compound; space group; method; formation energy from the elements [eV/atom]
tetragonal Cl1 Li1 Mg7 Te7; #81; r2SCAN+rVV10; -1.09
orthorhombic calcium erbium sulfide (CaEr2S4); #62; r2SCAN; -2.43
orthorhombic strontium copper silicide (SrCuSi); #71; r2SCAN; -0.35
orthorhombic rubidium tantalum tungsten nitride (Rb4Ta5W10N20); #38; r2SCAN+rVV10; -0.81